{"compound": "Zr3Ti2Zn", "system": "slab cut parallel to the (110) plane, about 9 Å thick", "method": "HSE12s", "mean density of states in a window of roughly ±0.2 eV centred on E_F [states/eV per atom]": 1.066}
{"compound": "NaMoO2", "space_group": "P-1, triclinic", "system": "vanadium-for-Mo substitution (site 2 of 2), 1 in 8", "method": "PBEsol+DMFT", "long-time d-shell moment in the paramagnet (maximum over sites) [μ_B]": 0.455, "largest instantaneous d-shell magnetic moment [μ_B]": 1.648}
{"compound": "TaRhCuGa", "space_group": "F-43m, cubic", "system": "(110)-oriented surface, 10.8 Å film", "method": "hybrid DFT (HSE06)", "theoretical bandgap energy [eV]": 0.00}
{"compound": "D022 TaAl3", "method": "HSE12s", "mean density of states in a window of roughly ±0.4 eV centred on E_F [states/eV per atom]": 0.133}
{"compound": "CaAg2GeF8", "space_group": "Cmmm", "method": "DFT (r2SCAN)", "heat of formation [eV/atom]": -2.52}
{"compound": "NaLi2Sb", "space_group": "Fm-3m", "system": "(110) surface, 7.2 Å film", "method": "MS0", "remark": "doubtful: it includes the strain energy of another functional's geometry", "surface energy σ [J/m2]": 0.57}
{"compound": "Sr2MgAu4Ge3", "space_group": "P-4m2, tetragonal", "system": "Ni-for-Au substitution (site 1 of 3), 1 in 16", "method": "HISS", "mean density of states in a window of roughly ±0.4 eV centred on E_F [states/eV per atom]": 0.322}
{"compound": "Y2NiZnO6", "space_group": "R-3", "system": "(11-20) surface, 10.9 Å film", "method": "hybrid DFT (HSE06)", "theoretical bandgap energy [eV]": 2.11}
{"compound": "La2Pt3MnSi4", "space_group": "P-4m2, tetragonal", "method": "hybrid DFT (HSE06)", "theoretical bandgap energy [eV]": 0.00}
{"compound": "RbCaF3", "space_group": "P4/mbm, tetragonal", "system": "(100)-oriented surface, 12.5 Å film", "method": "SCAN+rVV10", "remark": "doubtful: it includes the strain energy of another functional's geometry", "surface energy σ [J/m2]": 0.66}
{"compound": "NiC2N2S2", "space_group": "C2/m, monoclinic", "system": "neutral C self-interstitial, 42-atom cell, from the pure elements", "method": "rVV10", "formation energy [eV]": 2.01}
{"compound": "Mn2As", "system": "slab cut parallel to the (110) plane, about 8 Å thick, with Co for the outermost Mn", "method": "DFT-PBEsol", "remark": "doubtful", "mean density of states in a window of roughly ±0.2 eV centred on E_F [states/eV per atom]": 0.903, "near-E_F spin polarization [%]": -5.49, "largest atomic spin magnetic moment [μ_B]": 2.411}
{"compound": "Pt5Te", "space_group": "C2/m, monoclinic", "method": "DFT-PBEsol", "ρ [g/cm3]": 18.92, "average nearest-neighbour interatomic distance [angstrom]": 2.785, "lattice parameter along the a axis [angstrom]": 8.969, "lattice parameter b [angstrom]": 4.043, "c [angstrom]": 5.648, "cell angle beta (conventional cell) [°]": 109.1}
{"compound": "CsRbPdSe2", "space_group": "Imm2, orthorhombic", "system": "neutral O in an interstitial position, 35-atom cell, from the pure elements", "method": "hybrid DFT (HSE06)", "remark": "doubtful: it includes the strain energy of another functional's geometry", "formation energy [eV]": -0.89}
{"compound": "W3Se5S", "space_group": "Cm", "method": "r²SCAN+D3(BJ)", "volume [Å3/atom]": 20.2}
{"compound": "Cs2AuBi", "space_group": "Cmcm", "system": "Te substituting for Bi, 1 in 8", "method": "hybrid DFT (HSE06)", "remark": "doubtful: the moment doesn't fit the electron count, so bands are partly filled on this k-mesh", "theoretical maximum gap around the Fermi energy [eV]": 0.789, "theoretical energy separation between the highest filled and lowest empty states [eV]": 0.000, "net spin magnetization integrated over the cell [μ_B]": 0.750, "largest atomic spin magnetic moment [μ_B]": 0.078}
{"compound": "monoclinic Nb6C5", "system": "Ag-for-Nb substitution (site 2 of 2), 1 in 18", "method": "DFT (r2SCAN)", "mean density of states in a window of roughly ±0.4 eV centred on E_F [states/eV per atom]": 0.304}
{"compound": "HfTiN2", "space_group": "P6_3/mmc, hexagonal", "system": "neutral Ti monovacancy, 32-atom cell", "method": "r²SCAN+SOC", "mean density of states in a window of roughly ±0.4 eV centred on E_F [states/eV per atom]": 0.200}
{"compound": "BeTlSbCl6", "space_group": "P3", "system": "sheet, 1 layer", "method": "DFT (r2SCAN)", "hole eff. mass (directional harmonic avg.) [m₀]": 2.535}
{"compound": "TiPd2Sn", "system": "slab cut parallel to the (100) plane, about 8 Å thick ({110} on the underlying tetragonal axes), with Pt for the outermost Pd", "method": "hybrid DFT (HSE06)", "work function Φ [eV]": 4.37}
{"compound": "HfCo6Zn5", "space_group": "Cmmm, orthorhombic", "system": "(010)-oriented surface, 6.1 Å film", "method": "hybrid DFT (HSE06)", "remark": "doubtful: the cells may be in different spin or electronic states, so their differences needn't come from the stated change", "mean density of states in a window of roughly ±0.2 eV centred on E_F [states/eV per atom]": 0.372}
{"compound": "TiTaCN", "space_group": "R3m, rhombohedral", "system": "neutral B in an interstitial position, 28-atom cell", "method": "vdW-DF-cx", "mean density of states in a window of roughly ±0.4 eV centred on E_F [states/eV per atom]": 0.329}
{"compound": "perovskite LuGaO3", "space_group": "Pnma", "system": "(100) surface, 8.3 Å film", "method": "r²SCAN+D4", "CBM depth below vacuum [eV]": 3.42}
{"compound": "HfCu2", "space_group": "P6/mmm, hexagonal", "system": "(10-11)-oriented surface, 20.1 Å film", "method": "r²SCAN+SOC", "mean density of states in a window of roughly ±0.2 eV centred on E_F [states/eV per atom]": 0.564}
{"compound": "HfWTi2C4", "space_group": "R-3m, rhombohedral", "system": "N-for-C substitution (next to 3 Hf and 3 Ti), 1 in 16", "method": "r²SCAN-L", "remark": "doubtful: the cells may differ in a second way, such as a distortion that only some of them made, so their differences needn't come from the stated change", "mean density of states in a window of roughly ±0.4 eV centred on E_F [states/eV per atom]": 0.239}
{"compound": "CsKIn2Pb2", "space_group": "P4mm, tetragonal", "system": "Ca-for-K substitution, 1 in 4", "method": "r²SCAN+SOC", "remark": "doubtful", "energy of substitution [eV]": -0.15}
{"compound": "CdZn7SeTe7", "space_group": "Pm, monoclinic", "system": "neutral Zn self-interstitial, 32-atom cell", "method": "hybrid DFT (HSE06)", "theoretical maximum gap around the Fermi energy [eV]": 0.813, "theoretical energy separation between the highest filled and lowest empty states [eV]": 0.813}
{"compound": "IrPdPtAgO6", "space_group": "R3, rhombohedral", "method": "DFT (LDA)", "remark": "doubtful: it includes the strain energy of another functional's geometry", "heat of formation [eV/atom]": -0.67}
{"compound": "Mg2ZrTiO6", "space_group": "P4mm", "system": "Ta substituting for Ti, 1 in 4", "method": "hybrid DFT (HSE06)", "theoretical energy separation between the highest filled and lowest empty states [eV]": 0.000}
{"compound": "Zr6NO", "space_group": "R-3, rhombohedral", "system": "neutral O monovacancy, 32-atom cell", "method": "DFT (r2SCAN)", "mean density of states in a window of roughly ±0.4 eV centred on E_F [states/eV per atom]": 0.670}
{"compound": "Cu2HfAs2", "space_group": "P-3m1, trigonal", "system": "neutral Li in an interstitial position, 30-atom cell", "method": "hybrid DFT (HSE06)", "mean density of states in a window of roughly ±0.4 eV centred on E_F [states/eV per atom]": 0.190}
{"compound": "WSeTe", "space_group": "Pmmn", "system": "sheet, 1 layer", "method": "hybrid DFT (HSE06)", "CBM depth below vacuum [eV]": 3.51}